pristine TiN(100), full inhibitor layer of iodoethane (bound by EtI → C2H5* + I*), surface cell area 1.78 nm², 1.7 molecules nm⁻²; r2SCAN+rVV10 (remark: its electronic state is in doubt); mean interatomic distance of the C-Ti bonds to the surface: 2.13 angstrom; average Bader partial charge of the largest surface-bound fragment of a molecule: -0.46 e; dipole moment change per cell with respect to the uninhibited surface (positive end outward = positive): -2.04 e Å
bare tungsten(110), bis(acetylacetonato)dioxomolybdenum adsorbed on a full inhibitor layer of butanethiol (bound by BuSH → C4H9S* + ½ H2; 6.1 per nm²), less one molecule per cell,, 1.48 nm² surface unit cell; r2SCAN+rVV10 (remark: the reference layer relaxed to a lower form); d_min(O_molecule–H_inhibitor): 2.40 angstrom; Mo height of the precursor above the pristine layer's top heavy atom: 1.4 angstrom; Bader net charge of the adsorbate: -0.33 e
a-SiO2 with a surface OH coverage of 4.1 per nm², reaction O-H* + MoO2Cl2 → O-MoO2Cl* + HCl at a full inhibitor layer of phenylphosphonic acid (bound by PhPO3H2 + OH* → PC6H6O3* + H2O; 3.4 per nm²), at a gas pressure of 10 Pa, in a 1.45 nm² simulation cell; transition-state theory on HSE06-D3(BJ)//r2SCAN+rVV10 (remark: not checked against measurements; a higher saddle may lie on the way; a surface atom is drawn up, over an unknown barrier; an unconfirmed saddle; one patch of a glass that a learned potential made; the slab has a lower form; with estimated vibrations); common logarithm of the forward reaction rate coefficient (per second, from the adsorbed state) at 400 °C: -5.3
amorphous HfO2 with 6.7 OH per nm², carrying the product of Mo(cht)(CO)3 → Mo(cht)(CO)2* + CO, reaction Mo(cht)(CO)2* + H2 → MoH(cht)(CO)2* + H* (with that H on an atom that held the fragment, with further changes of bonds), 1.19 nm² cell, gas at 10 Pa; transition-state theory on rev-vdW-DF2//r2SCAN+rVV10 (remark: not checked against measurements; one patch of a glass that a learned potential made; other bonds change too; the precursor's own reaction is doubtful; the product can fall back, so it assumes a further step that takes 1 s; the reference surface relaxed to a lower form; the saddle may be that of another motion; the surface rearranged as it relaxed; with estimated vibrations); log10(r_net / s⁻¹) per site at 150 °C, competing reactions neglected: -16.3; log10(r_net / s⁻¹) per site at 250 °C, competing reactions neglected: -15.2; log10(r_net / s⁻¹) per site at 350 °C, competing reactions neglected: -14.5; log10(r_net / s⁻¹) per site at 450 °C, competing reactions neglected: -14.0
bare Cu(111), reaction Ru(EtCp)2 → C14H17Ru* + H* (by C-H scission; Ru(EtCp)2 = bis(ethylcyclopentadienyl)ruthenium) at a full inhibitor layer of butylsilane (bound by SiH3(nBu) → SiC4H11* + ½ H2; 6.1 per nm²), 1.48 nm² cell, gas at 10 Pa; transition-state theory on rev-vdW-DF2//r2SCAN+rVV10 (remark: not checked against measurements; a surface atom is drawn up, over an unknown barrier; from a constrained structure, not a true saddle; the final products' energy is unknown; with estimated vibrations); log10(r_net / s⁻¹) per site at 150 °C, competing reactions neglected: -51.9; log10(r_net / s⁻¹) per site at 250 °C, competing reactions neglected: -42.1; log10(r_net / s⁻¹) per site at 350 °C, competing reactions neglected: -35.4
bare ruthenium(0001), H2 adsorbed on a full inhibitor layer of diethyl sulfide (bound by Et2S → C2H5S* + C2H5*; 2.5 per nm²), 1.57 nm² surface unit cell; RPBE//r2SCAN+rVV10 (remark: r2SCAN+rVV10 missed its lab check on layers' densities and losses; a bond of the adsorbed molecule is much longer than in the gas; the reference surface relaxed to a lower form); energy of molecular adsorption, with negative values meaning bound: 0.01 eV